{"compound": "ordered Hf0.5Zr0.5Nb2", "space_group": "F-43m", "method": "DFT (r2SCAN)", "plasma frequency [eV]": 4.40, "rms Fermi velocity [×10⁵ m/s]": 2.86, "resistivity times mean free path [×10⁻¹⁶ Ω m²]": 7.97, "spin polarisation of current [%]": -7}
{"compound": "PdSe4S2Br2", "space_group": "P-1", "method": "r2SCAN+rVV10", "energy above hull [meV/atom]": 28, "cohesive energy [eV/atom]": 2.85, "density [g/cm³]": 4.53}
{"compound": "Ba4CdIn", "space_group": "P4/mmm", "method": "DFT (r2SCAN)", "colour CIELAB (L*)": 77, "colour CIELAB (a*)": 3, "colour CIELAB (b*)": 11, "colour CIELAB (C*)": 12}
{"compound": "Na4Zr3S8", "space_group": "R-3m", "method": "r2SCAN shifted to the HSE06 gap", "computed onset above band gap [eV]": 0.02, "onset of direct absorption at 10 per μm [eV]": 3.02, "direct absorption at 589 nm [per μm]": 1.5, "efficiency of an ideal solar cell 0.5 μm thick by direct absorption [%]": 20.4}
{"compound": "LaAgPF", "space_group": "P4/nmm", "method": "DFT (r2SCAN)", "mean Bader basin volume (La) [Å³]": 19.6, "mean Bader basin volume (Ag) [Å³]": 17.5, "mean Bader basin volume (P) [Å³]": 23.4, "mean Bader basin volume (F) [Å³]": 12.6}
{"compound": "Mg2Ag5Ga5", "space_group": "C2/m", "method": "DFT (r2SCAN)", "states at the Fermi level [per eV per atom]": 0.32}
{"compound": "ordered Mg0.4Cd0.6Te0.2S0.8", "space_group": "I-4m2", "method": "r2SCAN+rVV10", "energy above hull [meV/atom]": 51, "cohesive energy [eV/atom]": 3.29, "density [g/cm³]": 4.16, "formation energy with spin-orbit coupling [eV/atom]": -1.044}
{"compound": "SrPtZn", "space_group": "P-6m2", "method": "DFT (r2SCAN)", "shear modulus [GPa]": 24.4, "Young's modulus [GPa]": 65.2, "Poisson ratio": 0.33, "density [g/cm³]": 8.16, "hydrostatic bulk modulus [GPa]": 60.4, "universal anisotropy index": 0.45}
{"compound": "Fr3TlAs", "space_group": "Cmcm", "method": "r2SCAN+rVV10", "formation energy [eV/atom]": -0.32}
{"compound": "CuSc6S5", "space_group": "C2/m", "method": "DFT (r2SCAN)", "field gradient Vzz (Cu) [×10²¹ V/m²]": 0.32, "field gradient's asymmetry (Cu)": 0.28, "quadrupole coupling size (Cu) [MHz]": 1.71, "highest NQR line (Cu) [MHz]": 0.865}
{"compound": "Na2AcTcN4", "space_group": "Pmn21", "method": "DFT (r2SCAN)", "mean electron effective mass [m_e]": 2.10}
{"compound": "Ca8BiSb5", "space_group": "I-4", "method": "r2SCAN+rVV10", "states at the Fermi level [per eV per atom]": 0.69}